triclinic Gd₄Zr₃O₁₂ in P-1 / DFT (r2SCAN) / net magnetic moment μ 0.0 Bohr magnetons per atom
monoclinic Ca₂FePtO₆ in P2₁/c / DFT (r2SCAN) / net magnetic moment μ 0.0 Bohr magnetons per atom
orthorhombic SrV₃O₇ in Pmmn / r2SCAN+U / net magnetic moment μ 0.0 Bohr magnetons per atom
monoclinic Ba₂V₃O₉ in P2₁ / r2SCAN+U / net magnetic moment μ 0.0 Bohr magnetons per atom
orthorhombic NbFeAs in Pnma / DFT (r2SCAN) / net magnetic moment μ 0.0 Bohr magnetons per atom
ε-TiO / DFT (r2SCAN) / net magnetic moment μ 0.0 Bohr magnetons per atom
monoclinic NiCr₂S₄ in C2/m / DFT (r2SCAN) / net magnetic moment μ 0.0 Bohr magnetons per atom
YCu6O8 in Fm-3m / DFT (r2SCAN) / net magnetic moment μ 0.1 Bohr magnetons per atom